DFT results

Ag substituting for Al at the Σ3 (111)[1-10] symmetric tilt grain boundary in CsCl-type IrAl, one solute atom per 0.62 nm² by r2SCAN (remark: not checked against measurements) → E_seg at the most stable segregation site, relative to a substitutional site in bulk IrAl (negative if bound) -0.52 eV
substitutional S on Al sites at the IrAl(110)/TaN(0001) interface (WC-type TaN, Ta-terminated), 1 solute per 1.14 nm², 9:16 surface unit cell match, twist angle 5.9°, TaN strain -0.4% and -4.2% by PBEsol (remark: not checked against measurements; an idealized interface, with no sites tried inside the TaN) → E_seg at the most stable segregation site, relative to a substitutional site in bulk IrAl (negative if bound) -1.73 eV